Simulation summary

With PET-OMAD-S (machine-learned potential), we obtain for Au3TaSe2Te2 in Cmm2, no. 35 (remark: without LO-TO splitting) a highest optical phonon frequency at Γ of 244 cm⁻¹. With DD-RSH-CAM+SOC, we obtain for Ga4Al4TeSe7 in P3m1, no. 156 (-2% uniaxial strain along [11-20]) a computed lowest direct bandgap of 1.843 eV.